Simulation summary

Q: What does r2SCAN give for a Ga atom (bonded to 4 O; 3.19 Å from the defect) at interstitial H (charge -1; as a hydroxyl; nearest metals Ga at 2.5 Å, In at 2.6 Å, Ga at 2.6 Å, In at 2.8 Å and Ga at 2.9 Å) in a-In-Ga-O (cation ratio In:Ga = 1:2) (remark: such values missed their lab check; a learned potential made the glass; metals trap two of the electrons, and in HSE06 such forms are almost never as stable as charge +1; includes a lasting rearrangement of the glass)?
A: The C_Q(⁷¹Ga) is -30.4 MHz and the η (EFG) is 0.07.